Computed values

HSE06@PBE gives Al4As3PO16 (I-4) a calculated smallest valence-to-conduction band gap at the same k-point of 6.307 eV.
mBJ predicts that Ba₂ZrTiO₆ (I4/mmm) (cell parameters taken from Pb₂ZrTiO₆) has a calculated smallest valence-to-conduction band gap at the same k-point of 3.299 eV.
PBE0 predicts that CdI2-type HfS₂ (-1.5% equibiaxial strain in (0001), other strain components zero) has a calculated smallest valence-to-conduction band gap at the same k-point of 3.289 eV.
HSE06@PBE gives Al₂TaNbO₈ (Cm) ((001)-plane biaxial strain: -1%) a calculated smallest valence-to-conduction band gap at the same k-point of 5.222 eV.
HSE06@PBE predicts that In₂Al₂S₅O (C2) ([100] axis strained uniaxially by -2%) has a calculated smallest valence-to-conduction band gap at the same k-point of 1.710 eV.
HSE06@PBE predicts that Mg₂SnGeO₆ (R3) ([112̄0] axis strained uniaxially by +1%) has a calculated smallest valence-to-conduction band gap at the same k-point of 4.699 eV.
HSE06@PBE gives Mo₃WS₈ (Pmm2) ((010)-plane biaxial strain: +0.8%) a calculated smallest valence-to-conduction band gap at the same k-point of 1.965 eV.
GW (G0W0@PBE) gives Ti₃SiO₈ (P2/m) a calculated smallest valence-to-conduction band gap at the same k-point of 3.168 eV.